First-principles data

isolated Ar⁰–Hf⁰ atom pair, lowest state found, head-on (180° c.m. scattering), c.m. energies by scalar-relativistic LDA (remark: not checked against measurements) => distance of closest approach (at 300 eV) 0.827 Å, distance of closest approach (at 1000 eV) 0.590 Å, distance of closest approach (at 3000 eV) 0.420 Å
reaction Ru(C6H6)(chd)* → Ru(chd)* + C6H6* on Ru(0001) precovered with 5.0 O per nm², 1.59 nm² cell, chd: 1,3-cyclohexadiene by optB88-vdW//rev-vdW-DF2 (remark: the same calculation in rev-vdW-DF2 missed its lab check on clean surfaces' barriers; any barrier to entering the layer is left out; DFT didn't follow the whole path; the saddle is mainly another motion than the bond's breaking) => energy of the transition state relative to the gas-phase reactant -0.38 eV
aqueous cleavage of the Si-Si bond of Si(OH)-Si at a corner of a ten-atom cage cut from silicon and capped with H, as on a (111) face (a cluster model of silicon) by water, neat H₂O, associative path, 3 added explicit H₂O by r²SCAN-D4/SMD//B3LYP-D4 (remark: this method missed its lab check; in ωB97M-V/SMD it lies below a neighboring minimum, so is no barrier from that side) => Gibbs energy of the third transition state relative to the separated reactants (2 H transfers, 25 °C) 83.4 kJ/mol
hydroxylated monoclinic ZrO₂(1̄11) with 4.5 μ-OH per nm², after adsorbing 4.5 HCl/nm², surface unit cell of 1.33 nm² by HSE06//r²SCAN+rVV10 (remark: a rebuilt layer, which a real surface needn't reach) => shift of the vacuum level from the unmodified surface (against the potential deep in the slab) 1.68 eV
non-crystalline In–Ga–Zn oxide with [In]:[Ga]:[Zn] = 4:2:3, O atom (of a hydroxyl; neighbours Zn at 2.02 Å (which has 4 O), In at 2.21 Å (6 O), Zn at 2.26 Å (5 O); H at 0.970 Å; 0.97 Å from the defect) at interstitial H (charge +1; as a hydroxyl; nearest metals Zn at 2.5 Å, Zn at 2.7 Å, Zn at 2.8 Å, In at 2.9 Å and Ga at 3.6 Å) by LAK with a full core hole on r²SCAN geometries (remark: such values missed their lab check; a learned potential made the glass) => shift of the onset of the O K-edge absorption (relative to the same atom without the defect) 1.99 eV, shift of the centroid of the O K-edge absorption (relative to the same atom without the defect) 0.73 eV
fluorine-functionalized amorphous HfO₂ at a coverage of 6.7 F/nm², RuO4 adsorbed, at a gas pressure of 10 Pa, in a 1.19 nm² simulation cell by transition-state theory on optB88-vdW//r²SCAN+rVV10 (remark: not checked against measurements; one patch of a glass that a learned potential made; the slab has a lower form) => log10 of the equilibrium fractional coverage by the intact molecule, ignoring reactions (250 °C) -3.4
N on O's site in amorphous Ga2O3 by DD-PBE0 (remark: a learned potential made the glass; not checked against measurements, and a related check on crystals missed) => standard deviation over sites of the reaction energy of filling the O vacancy (from ½N2, charge 0 when empty and -1 when filled, Fermi level at the conduction band minimum) 0.47 eV, standard deviation over sites of the reaction energy of filling the O vacancy (from ½N2, charge +2 when empty and -1 when filled, Fermi level at the conduction band minimum) 0.79 eV
h-boron nitride in P6₃/mmc, hexagonal, interstitial Ti atom by DD-RSH-CAM (remark: a lower state may be missing; this method missed its lab check on levels) => emission width at 300 K (electron capture at charge +2) 0.52 eV